DFT results

r2SCAN+rVV10 predicts that a tetragonal InGaSb₂(001) [zincblende (100)]/rhombohedral Ca₂AsI(10-14) junction has a work of separation (WoS) of 0.924 J/m², a shortest interfacial contact distance of 2.72 Å and a potential step due to the interface dipole of 1.19 eV. r2SCAN+rVV10 with HSE06 band edges gives a cubic ScN(100)/rock-salt MgO(100) junction a hole barrier from ScN into MgO of 2.31 eV and an electron barrier from MgO into ScN of -3.46 eV. a dielectric-dependent hybrid+SOC predicts that BaTiₓGe₁₋ₓO₃ (x = 0.5)/LaScO₃ on YScO₃(001) has a hole barrier from BaTi₀.₅Ge₀.₅O₃ into LaScO₃ of -0.0603 eV, a calculated energy gap of BaTi₀.₅Ge₀.₅O₃ of 4.32 eV and a calculated energy gap of LaScO₃ of 6.21 eV. r2SCAN+rVV10 predicts that a cubic AuZn(110)/zircon-type HfSiO₄(101) junction has a shortest interfacial contact distance of 2.14 Å and a potential step due to the interface dipole of 1.37 eV. an estimate of the branch point (r2SCAN+rVV10) gives Mg₄Te₃Se [P-4m2] a charge neutrality level (CNL) measured from the top of the valence band of 1.69 eV. r2SCAN+rVV10 predicts that a PbFCl-type NdSF(001)/hexagonal InN(10-10) junction has a work of separation (WoS) of 0.885 J/m², a shortest interfacial contact distance of 2.49 Å and a potential step due to the interface dipole of 1.59 eV. r2SCAN+rVV10 predicts that a bilayer with MgI₂ on top of Sb₂Te₃ has an interface binding energy of 10.8 meV Å⁻², an interfacial distance of 3.87 Å and an interface dipole barrier of -0.0901 eV. r2SCAN+rVV10 predicts that a hexagonal Cr₂AlC(10-10)/NiAs-type RhTe(10-10) junction has a work of separation (WoS) of 1.26 J/m², a shortest interfacial contact distance of 2.41 Å and a contact potential difference of -0.366 eV. r2SCAN+rVV10 predicts that Sn₂Ba₃P₄ [P2₁/c] has an E_form of -0.96 eV/atom. r2SCAN+rVV10 predicts that a fcc Ag(111)/rhombohedral TlSbTe₂(0001) junction has a shortest interfacial contact distance of 2.74 Å and a potential step due to the interface dipole of 0.887 eV. r2SCAN+rVV10 with HSE06 band edges gives the fcc Au(111)/trigonal CaMg₂As₂(10-11) interface, fit 3 (remark: this method failed a lab check: a barrier's change between two metals on one substrate) a Schottky barrier to the conduction band of 1.12 eV and a Schottky barrier to the valence band of 0.722 eV. r²SCAN predicts that the interface between AuNi and a-HfO₂ (remark: a learned potential made the glass; this method failed a lab check: effective work function on HfO₂) has a gate electrode EWF of 4.61 eV. r²SCAN predicts that Er3Si5 on InAlP2(001) has an interface energy of -0.165 J/m². r2SCAN+rVV10 with HSE06 band edges predicts that a cubic CsCl(110)/cubic BeS(110) junction has a hole barrier from CsCl into BeS of -1.53 eV and an electron barrier from BeS into CsCl of 0.975 eV. r2SCAN+rVV10 predicts that an orthorhombic Ir₂Si(001)/hexagonal WC(10-10) junction, fit 2 has a work of separation (WoS) of 4.37 J/m², a shortest interfacial contact distance of 2.01 Å and a contact potential difference of -0.303 eV. r2SCAN+rVV10 with HSE06 band edges gives P63/mmc Hf(0001) on I4/mmm Ba2HfS4(110), fit 2 (remark: this method failed a lab check: a barrier's change between two metals on one substrate) a Schottky barrier to the conduction band of -0.585 eV and a Schottky barrier to the valence band of 2.21 eV.